Calculated properties

| formula | space group | system | method | off-diagonal share of the phonon thermal conductivity at 600 K from r2SCAN Boltzmann transport with one atomic species assigned a different mass [%] | r2SCAN BTE 4ph share of heat-carrying phonon scattering at T = 600 K with mass substitution on one element [%] | Λ50 at 600 K (phonon BTE, r2SCAN, mass of one element changed) [nm] | κL along a at 600 K (BTE, r2SCAN, one element's mass modified) [W/(m K)] | b-axis lattice thermal conductivity at 600 K (BTE, r2SCAN) with the atomic mass of one element changed [W/(m K)] | c-axis lattice thermal conductivity at 600 K from the Boltzmann transport equation in r2SCAN with the atomic mass of one element altered [W/(m K)] |
|---|---|---|---|---|---|---|---|---|---|
| MgZr2O5 | Cmcm | temperature: 600, mass of: Mg, mass: 137.3 | Boltzmann equation in r2SCAN, with Mg's mass set to 137.3 | 18.50 | 14.8 | 24.3 | 3.90 | 3.15 | 3.29 |